First-principles data

compound & system & theory & remark & quadrupole coupling C_Q of ¹⁷O [MHz] \\
\hline
underdense amorphous InGaZnO4 of density 5.24 g/cm³ & O atom (bonded to 3 In; 3.52 Å from the defect) at interstitial H (charge -1; as H on metal; nearest metals In at 1.9 Å, In at 2.1 Å, Ga at 3.1 Å, Zn at 3.3 Å and Zn at 3.5 Å) & LAK on r2SCAN geometries & such values missed their lab check; a learned potential made the glass; usually not the lowest form at this charge & 4.22 \\